Simulation summary

1. the reaction CF3C(O)2CC(CF3)O* → CF3C(O)CC(CF3)O* + O* on Ir(100): r2SCAN+rVV10//rev-vdW-DF2 (remark: not checked against measurements) Δ<sub>r</sub>E for separately adsorbed species -0.61 eV
2. CH<sub>2</sub>CHCHC(ads) → CHCHCHC(ads) + H(ads) on the Rh(100) surface: rev-vdW-DF2 (remark: not checked against measurements) Δ<sub>r</sub>E for separately adsorbed species -0.16 eV